Computed values

harmonic transition-state theory on r2SCAN+rVV10//rev-vdW-DF2 predicts that the reaction dmap* → CH3N(CH2)CH2CH(CH3)O* + H* on Al/Cu-terminated θ-CuAl2(101) (dmap: 1-dimethylamino-2-propoxide) (remark: the same calculation in rev-vdW-DF2 missed its lab check on barriers) has a log10 kf(200 °C) in s⁻¹ of -1.4, a log10 kf(300 °C) in s⁻¹ of 1.1 and a log10 kf(400 °C) in s⁻¹ of 2.9.
r2SCAN meta-GGA gives an In atom (bonded to 5 O and 1 H; to 6 O without the defect; 1.99 Å from the defect) at an O vacancy holding two H (charge 0; as two H on metals; the missing O was bonded to 4 In; nearest metals In at 2.1 Å, In at 2.2 Å, In at 2.4 Å, In at 2.6 Å and In at 3.8 Å) in amorphous phase of In-Ga-Zn-O with 3:1:1 cation stoichiometry (remark: such values missed their lab check, which had only other elements; a learned potential made the glass; the structure isn't a minimum in HSE06) a ¹¹⁵In NMR quadrupolar coupling parameter C_Q of 139 MHz and an electric-field-gradient (EFG) asymmetry η of 0.31.